Relaxed structures from a DFT study of interstitial La at the perfect 60° dislocation in Si (Fd-3m)

They can include metastable forms and reference structures, such as a clean host or a free molecule. Learned potentials proposed many of the starting structures, and made any amorphous part.

The defect in the dipole's cell (LaSi576, net moment 1 μB), relaxed in r2SCAN:
577
Lattice="18.2425 -18.9558 -1.0481 21.6862 18.9558 0.6063 0 0 15.3992" pbc="T T T"
Si 23.789 -0.409 -0.173
Si 17.611 -2.76 -0.06
Si 25.912 0.478 -0.112
Si 19.846 -16.196 0.011
Si 22.123 -15.395 0.023
Si 15.464 -3.597 0.007
Si 22.066 -3.563 -0.024
Si 24.266 -2.746 0.005
Si 15.504 -15.43 0.064
Si 15.647 -13.08 0.134
Si 22.282 -13.029 0.072
Si 24.552 -12.268 0.112
Si 17.851 -12.248 0.088
Si 17.888 -9.89 0.106
Si 24.592 -9.875 0.109
Si 20.097 -9.085 0.082
Si 13.493 -6.833 0.144
Si 20.035 -6.723 0.052
Si 26.835 -6.654 0.124
Si 15.633 -5.949 0.086
Si 22.244 -5.927 0.053
Si 29.103 -3.328 0.13
Si 11.29 -3.181 0.14
Si 13.539 -9.151 0.174
Si 26.846 -9.077 0.168
Si 29.091 -5.775 0.193
Si 11.339 -9.88 0.341
Si 10.887 -0.932 0.328
Si 31.563 -2.646 0.353
Si 32.254 -0.34 0.435
Si 9.121 -6.142 0.48
Si 38.829 -0.423 0.52
Si 34.531 0.401 0.512
Si 6.907 -6.783 0.602
Si 9.135 -3.856 0.586
Si 34.971 2.733 0.729
Si 4.984 -2.742 0.754
Si 30.807 3.837 0.892
Si 33.031 6.77 0.88
Si 5.435 -0.407 0.967
Si 7.708 0.314 1.035
Si 1.166 0.42 0.977
Si 30.816 6.125 0.996
Si 8.403 2.622 1.133
Si 28.594 9.866 1.138
Si 29.062 0.896 1.194
Si 28.652 3.153 1.33
Si 10.84 3.292 1.341
Si 10.84 5.745 1.296
Si 26.439 6.812 1.329
Si 13.085 9.059 1.317
Si 26.396 9.132 1.302
Si 24.297 13.069 1.348
Si 17.671 5.915 1.433
Si 24.29 5.945 1.393
Si 13.091 6.635 1.36
Si 19.883 6.713 1.43
Si 19.831 9.075 1.401
Si 15.339 9.866 1.374
Si 22.041 9.883 1.374
Si 22.09 12.242 1.394
Si 15.389 12.261 1.371
Si 17.665 13.023 1.415
Si 24.453 15.422 1.418
Si 15.616 2.727 1.495
Si 22.298 2.751 1.542
Si 17.823 3.55 1.514
Si 24.445 3.594 1.48
Si 17.879 15.388 1.487
Si 20.146 16.193 1.489
Si 13.967 -0.456 1.673
Si 20.521 -0.412 1.73
Si 16.106 0.391 1.662
Si 22.695 0.409 1.744
Si 27.186 -0.308 1.777
Si 18.775 -15.394 1.944
Si 18.733 -3.569 1.884
Si 25.534 -3.503 1.94
Si 14.361 -2.807 1.924
Si 20.912 -2.76 1.876
Si 16.543 -16.238 1.967
Si 18.94 -13.036 2.001
Si 21.175 -12.233 1.996
Si 21.219 -9.867 2.006
Si 16.793 -9.098 2.036
Si 23.455 -9.079 2.023
Si 16.728 -6.745 2.012
Si 23.411 -6.7 1.986
Si 18.91 -5.928 1.968
Si 25.646 -5.886 2.024
Si 12.352 -3.909 2.045
Si 27.785 -2.624 1.994
Si 14.585 -12.263 2.067
Si 14.61 -9.927 2.094
Si 27.973 -9.921 2.112
Si 30.229 -6.625 2.143
Si 12.428 -6.19 2.121
Si 32.517 -5.883 2.247
Si 10.234 -9.163 2.304
Si 32.651 -3.5 2.294
Si 31.207 0.704 2.262
Si 10.223 -6.862 2.365
Si 35 -2.764 2.352
Si 35.525 -0.437 2.433
Si 8.119 -2.949 2.546
Si 37.788 0.384 2.453
Si 5.859 -5.961 2.55
Si 5.933 -3.633 2.646
Si 33.975 3.612 2.67
Si 10.842 -0.899 2.773
Si 31.769 2.934 2.758
Si 34.064 5.943 2.773
Si 2.205 -0.395 2.901
Si 4.486 0.412 2.938
Si 8.565 -0.667 2.956
Si 4.966 2.747 2.995
Si 29.72 6.825 2.972
Si 29.696 9.129 3.033
Si 7.306 3.47 3.06
Si 7.424 5.859 3.093
Si 27.554 6.044 3.235
Si 9.709 6.601 3.198
Si 11.96 9.9 3.224
Si 25.307 9.932 3.224
Si 12.145 2.626 3.321
Si 14.282 5.878 3.306
Si 16.515 6.695 3.344
Si 23.183 6.739 3.314
Si 16.476 9.075 3.309
Si 23.131 9.091 3.292
Si 18.715 9.861 3.326
Si 18.768 12.227 3.337
Si 25.34 12.26 3.257
Si 21.008 13.032 3.331
Si 25.558 2.799 3.414
Si 14.39 3.495 3.384
Si 21.166 3.563 3.447
Si 27.65 3.717 3.362
Si 21.002 5.921 3.362
Si 21.204 15.389 3.4
Si 23.44 16.225 3.377
Si 12.683 0.307 3.502
Si 18.983 2.752 3.461
Si 17.209 -0.421 3.631
Si 19.371 0.406 3.625
Si 23.916 -0.394 3.684
Si 26.083 0.488 3.695
Si 15.467 -3.602 3.85
Si 22.094 -3.555 3.812
Si 17.609 -2.765 3.792
Si 24.312 -2.742 3.833
Si 19.841 -16.193 3.857
Si 15.488 -15.432 3.899
Si 22.117 -15.387 3.869
Si 22.28 -13.024 3.919
Si 17.849 -12.25 3.934
Si 20.099 -9.083 3.929
Si 20.041 -6.719 3.896
Si 15.63 -5.956 3.94
Si 22.253 -5.922 3.896
Si 11.213 -2.999 3.855
Si 15.641 -13.078 3.971
Si 24.55 -12.262 3.958
Si 17.888 -9.89 3.953
Si 24.592 -9.871 3.956
Si 26.846 -9.075 4.016
Si 13.504 -6.874 4.048
Si 26.835 -6.651 3.971
Si 29.086 -5.766 4.037
Si 29.08 -3.317 3.988
Si 13.541 -9.185 4.052
Si 11.336 -9.906 4.195
Si 31.511 -2.648 4.199
Si 32.095 -0.319 4.199
Si 9.131 -6.095 4.318
Si 34.435 0.405 4.322
Si 6.917 -6.756 4.443
Si 9.128 -3.796 4.411
Si 38.826 -0.433 4.361
Si 5.017 -2.744 4.621
Si 34.947 2.73 4.558
Si 33.021 6.741 4.734
Si 1.145 0.425 4.814
Si 30.813 3.78 4.766
Si 5.541 -0.419 4.858
Si 30.807 6.08 4.858
Si 7.882 0.292 4.974
Si 8.437 2.628 4.993
Si 28.598 9.89 4.982
Si 26.429 6.85 5.129
Si 26.394 9.163 5.126
Si 10.855 3.3 5.2
Si 10.847 5.749 5.151
Si 24.291 5.956 5.232
Si 13.095 6.636 5.212
Si 13.085 9.06 5.169
Si 15.339 9.861 5.228
Si 22.042 9.884 5.225
Si 22.092 12.242 5.246
Si 15.388 12.251 5.228
Si 24.303 13.065 5.208
Si 15.604 2.727 5.342
Si 28.728 2.974 5.314
Si 24.44 3.605 5.317
Si 17.667 5.913 5.284
Si 19.88 6.71 5.283
Si 19.831 9.074 5.252
Si 17.659 13.015 5.265
Si 17.836 15.378 5.319
Si 24.479 15.42 5.282
Si 20.117 16.187 5.326
Si 22.296 2.758 5.382
Si 17.818 3.545 5.364
Si 13.834 -0.501 5.497
Si 15.999 0.379 5.498
Si 22.704 0.416 5.548
Si 20.539 -0.41 5.557
Si 18.733 -3.572 5.724
Si 20.909 -2.759 5.703
Si 27.245 -0.33 5.684
Si 16.532 -16.233 5.807
Si 18.77 -15.397 5.791
Si 18.936 -13.039 5.85
Si 21.173 -12.237 5.846
Si 23.406 -6.706 5.835
Si 18.917 -5.929 5.815
Si 12.281 -3.739 5.809
Si 25.521 -3.514 5.792
Si 14.365 -2.81 5.764
Si 14.603 -12.277 5.921
Si 21.215 -9.87 5.855
Si 16.798 -9.096 5.885
Si 23.453 -9.084 5.872
Si 16.736 -6.742 5.86
Si 12.38 -6.064 5.937
Si 25.64 -5.895 5.873
Si 27.773 -2.65 5.868
Si 14.628 -9.952 5.953
Si 27.972 -9.917 5.961
Si 30.225 -6.615 5.99
Si 10.238 -9.144 6.143
Si 32.513 -5.873 6.097
Si 32.639 -3.484 6.139
Si 10.215 -6.841 6.204
Si 34.992 -2.758 6.198
Si 35.5 -0.427 6.239
Si 31.401 0.651 6.204
Si 37.778 0.387 6.28
Si 5.877 -5.956 6.406
Si 8.182 -2.949 6.422
Si 29.114 0.858 6.364
Si 5.979 -3.625 6.513
Si 34.021 3.62 6.53
Si 31.834 2.933 6.626
Si 34.082 5.947 6.627
Si 2.181 -0.391 6.723
Si 4.443 0.424 6.743
Si 4.964 2.753 6.833
Si 29.712 6.848 6.81
Si 8.768 -0.725 6.915
Si 7.305 3.484 6.899
Si 7.423 5.87 6.937
Si 29.7 9.149 6.874
Si 9.709 6.607 7.046
Si 27.59 3.877 7.132
Si 27.511 6.163 7.057
Si 23.136 9.093 7.141
Si 11.958 9.905 7.073
Si 25.323 9.911 7.082
Si 25.357 12.249 7.113
Si 12.148 2.594 7.181
Si 25.55 2.827 7.246
Si 14.387 3.484 7.238
Si 14.279 5.868 7.158
Si 21.009 5.92 7.211
Si 16.511 6.689 7.196
Si 23.191 6.742 7.162
Si 16.474 9.069 7.162
Si 18.712 9.858 7.176
Si 18.764 12.225 7.188
Si 21.002 13.029 7.179
Si 21.19 15.387 7.233
Si 23.421 16.229 7.209
Si 18.987 2.752 7.309
Si 21.171 3.56 7.296
Si 17.21 -0.417 7.444
Si 12.746 0.28 7.426
Si 23.808 -0.399 7.518
Si 19.385 0.405 7.451
Si 25.939 0.484 7.479
Si 22.05 -3.565 7.644
Si 17.612 -2.76 7.635
Si 24.242 -2.746 7.647
Si 19.845 -16.196 7.703
Si 22.122 -15.396 7.718
Si 20.033 -6.724 7.746
Si 22.241 -5.928 7.742
Si 15.464 -3.597 7.705
Si 15.511 -15.429 7.761
Si 15.65 -13.079 7.831
Si 22.281 -13.03 7.768
Si 24.551 -12.268 7.81
Si 17.853 -12.248 7.785
Si 17.888 -9.89 7.803
Si 24.59 -9.875 7.807
Si 20.096 -9.086 7.778
Si 13.492 -6.834 7.843
Si 26.83 -6.653 7.82
Si 15.633 -5.949 7.784
Si 11.291 -3.18 7.842
Si 13.538 -9.152 7.871
Si 26.844 -9.078 7.867
Si 29.085 -5.769 7.893
Si 29.073 -3.316 7.858
Si 11.338 -9.882 8.038
Si 10.888 -0.932 8.031
Si 31.545 -2.647 8.083
Si 32.293 -0.35 8.099
Si 9.122 -6.142 8.18
Si 38.826 -0.425 8.202
Si 34.559 0.4 8.206
Si 6.907 -6.782 8.302
Si 9.137 -3.855 8.288
Si 34.98 2.736 8.421
Si 4.985 -2.742 8.453
Si 30.809 3.833 8.587
Si 33.03 6.767 8.574
Si 5.434 -0.407 8.665
Si 7.708 0.313 8.735
Si 1.164 0.42 8.667
Si 30.813 6.123 8.695
Si 29.086 0.889 8.803
Si 8.402 2.621 8.831
Si 28.595 9.867 8.838
Si 28.654 3.134 9.041
Si 10.839 3.29 9.041
Si 10.84 5.743 8.995
Si 26.437 6.816 9.028
Si 13.085 9.056 9.014
Si 26.396 9.135 9.003
Si 24.296 13.07 9.046
Si 17.672 5.915 9.132
Si 24.287 5.954 9.086
Si 13.091 6.632 9.059
Si 19.882 6.713 9.129
Si 19.831 9.076 9.1
Si 15.337 9.865 9.077
Si 22.041 9.883 9.073
Si 22.089 12.241 9.093
Si 15.384 12.26 9.081
Si 17.66 13.023 9.114
Si 24.453 15.423 9.115
Si 15.617 2.726 9.194
Si 22.298 2.755 9.237
Si 17.823 3.55 9.213
Si 24.44 3.606 9.162
Si 17.859 15.389 9.158
Si 20.134 16.192 9.168
Si 13.969 -0.457 9.374
Si 20.525 -0.409 9.424
Si 27.135 -0.311 9.424
Si 16.107 0.389 9.362
Si 22.701 0.414 9.431
Si 18.784 -15.394 9.64
Si 18.737 -3.566 9.577
Si 25.407 -3.52 9.596
Si 14.366 -2.808 9.626
Si 20.917 -2.757 9.562
Si 27.608 -2.686 9.646
Si 16.556 -16.233 9.663
Si 18.941 -13.035 9.699
Si 21.175 -12.236 9.694
Si 21.213 -9.871 9.703
Si 16.797 -9.093 9.735
Si 23.447 -9.088 9.72
Si 16.73 -6.741 9.71
Si 23.393 -6.71 9.68
Si 18.913 -5.925 9.665
Si 25.621 -5.9 9.713
Si 12.356 -3.909 9.746
Si 14.595 -12.254 9.764
Si 14.614 -9.919 9.793
Si 27.967 -9.927 9.81
Si 30.228 -6.635 9.833
Si 12.429 -6.192 9.821
Si 31.34 0.758 9.919
Si 10.234 -9.165 10.003
Si 32.514 -5.869 9.957
Si 32.702 -3.482 9.997
Si 35.026 -2.761 10.042
Si 10.224 -6.864 10.065
Si 35.559 -0.433 10.126
Si 37.812 0.385 10.146
Si 5.859 -5.96 10.25
Si 8.118 -2.949 10.247
Si 5.931 -3.633 10.346
Si 34.007 3.633 10.367
Si 10.841 -0.899 10.475
Si 31.795 2.981 10.469
Si 34.073 5.959 10.47
Si 2.199 -0.395 10.595
Si 4.481 0.41 10.634
Si 8.564 -0.666 10.656
Si 4.962 2.745 10.692
Si 29.717 6.824 10.67
Si 29.695 9.128 10.733
Si 7.303 3.467 10.758
Si 7.42 5.856 10.792
Si 27.551 6.043 10.933
Si 9.707 6.597 10.896
Si 11.958 9.892 10.919
Si 25.306 9.935 10.923
Si 12.146 2.625 11.021
Si 14.283 5.877 11.006
Si 16.516 6.693 11.044
Si 23.183 6.736 11.014
Si 16.477 9.073 11.01
Si 23.13 9.089 10.992
Si 18.715 9.861 11.025
Si 18.769 12.228 11.035
Si 25.339 12.263 10.957
Si 21.008 13.032 11.029
Si 25.533 2.817 11.099
Si 14.391 3.494 11.084
Si 21.165 3.564 11.144
Si 27.635 3.713 11.057
Si 21.001 5.922 11.06
Si 21.193 15.392 11.088
Si 23.432 16.225 11.069
Si 12.684 0.306 11.202
Si 18.984 2.751 11.16
Si 17.213 -0.422 11.33
Si 19.376 0.404 11.323
Si 23.902 -0.395 11.379
Si 26.061 0.513 11.385
Si 22.073 -3.555 11.514
Si 17.62 -2.766 11.494
Si 24.281 -2.744 11.535
Si 19.84 -16.196 11.558
Si 15.541 -15.387 11.599
Si 22.113 -15.394 11.569
Si 22.272 -13.033 11.619
Si 17.867 -12.232 11.634
Si 20.104 -9.077 11.629
Si 20.04 -6.715 11.596
Si 15.632 -5.957 11.641
Si 22.251 -5.921 11.596
Si 15.475 -3.602 11.551
Si 28.836 -3.521 11.641
Si 11.213 -3 11.555
La 29.325 -0.789 11.567
Si 15.664 -13.047 11.671
Si 24.539 -12.278 11.658
Si 17.895 -9.878 11.654
Si 24.571 -9.894 11.655
Si 26.818 -9.11 11.714
Si 13.505 -6.875 11.748
Si 26.781 -6.701 11.667
Si 29.029 -5.889 11.734
Si 13.542 -9.186 11.752
Si 11.334 -9.909 11.895
Si 32.36 -0.278 11.915
Si 9.13 -6.097 12.017
Si 31.77 -2.553 11.95
Si 34.584 0.514 12.034
Si 6.916 -6.756 12.143
Si 9.128 -3.797 12.111
Si 38.829 -0.432 12.065
Si 5.009 -2.743 12.319
Si 35.013 2.812 12.267
Si 33.02 6.737 12.435
Si 1.146 0.424 12.516
Si 30.799 3.777 12.473
Si 5.536 -0.419 12.557
Si 30.802 6.08 12.559
Si 7.878 0.292 12.673
Si 8.435 2.628 12.692
Si 28.597 9.89 12.681
Si 10.846 5.748 12.85
Si 26.426 6.851 12.825
Si 26.392 9.165 12.824
Si 10.854 3.299 12.899
Si 24.291 5.952 12.934
Si 13.095 6.636 12.911
Si 13.087 9.059 12.866
Si 15.34 9.862 12.927
Si 22.042 9.883 12.925
Si 22.091 12.243 12.946
Si 15.392 12.253 12.927
Si 24.302 13.066 12.908
Si 15.606 2.726 13.042
Si 28.71 2.964 13.008
Si 24.432 3.6 13.021
Si 17.668 5.911 12.983
Si 19.881 6.71 12.983
Si 19.831 9.075 12.952
Si 17.664 13.017 12.964
Si 17.852 15.38 13.018
Si 24.469 15.422 12.98
Si 20.125 16.188 13.023
Si 22.288 2.759 13.082
Si 17.82 3.544 13.065
Si 13.836 -0.502 13.196
Si 16.002 0.378 13.197
Si 20.54 -0.412 13.257
Si 22.703 0.418 13.252
Si 18.741 -3.571 13.434
Si 20.92 -2.76 13.422
Si 16.542 -16.226 13.514
Si 18.777 -15.396 13.497
Si 21.173 -12.238 13.548
Si 23.395 -6.711 13.539
Si 18.92 -5.929 13.518
Si 12.283 -3.74 13.508
Si 25.452 -3.526 13.512
Si 14.368 -2.811 13.463
Si 27.127 -0.346 13.469
Si 18.938 -13.037 13.553
Si 14.603 -12.277 13.623
Si 21.212 -9.871 13.557
Si 16.799 -9.095 13.587
Si 23.448 -9.09 13.574
Si 16.737 -6.741 13.562
Si 12.381 -6.065 13.637
Si 25.627 -5.907 13.58
Si 27.682 -2.716 13.593
Si 14.627 -9.951 13.655
Si 27.969 -9.919 13.66
Si 30.23 -6.62 13.694
Si 10.237 -9.147 13.844
Si 32.522 -5.854 13.787
Si 10.214 -6.843 13.904
Si 32.751 -3.463 13.871
Si 35.055 -2.757 13.922
Si 31.404 0.639 13.901
Si 35.527 -0.417 13.965
Si 37.796 0.393 13.994
Si 5.876 -5.956 14.105
Si 8.179 -2.949 14.12
Si 5.975 -3.624 14.211
Si 29.075 0.886 14.161
Si 34.018 3.621 14.236
Si 31.821 2.93 14.328
Si 34.077 5.949 14.332
Si 2.178 -0.391 14.427
Si 4.441 0.423 14.446
Si 4.962 2.751 14.535
Si 29.71 6.846 14.512
Si 8.766 -0.724 14.613
Si 7.303 3.483 14.6
Si 7.42 5.868 14.638
Si 29.698 9.148 14.574
Si 9.707 6.606 14.746
Si 27.571 3.877 14.829
Si 27.506 6.164 14.75
Si 23.137 9.09 14.843
Si 11.96 9.902 14.772
Si 25.323 9.911 14.782
Si 25.356 12.249 14.812
Si 12.148 2.594 14.88
Si 14.387 3.485 14.937
Si 14.279 5.869 14.858
Si 21.009 5.919 14.912
Si 16.512 6.689 14.895
Si 23.193 6.736 14.866
Si 16.475 9.068 14.859
Si 18.712 9.859 14.876
Si 18.767 12.225 14.887
Si 21.004 13.03 14.88
Si 21.185 15.389 14.939
Si 23.417 16.229 14.913
Si 18.988 2.751 15.011
Si 25.539 2.819 14.952
Si 21.171 3.56 15
Si 17.211 -0.417 15.145
Si 12.746 0.28 15.125
Si 19.387 0.404 15.154
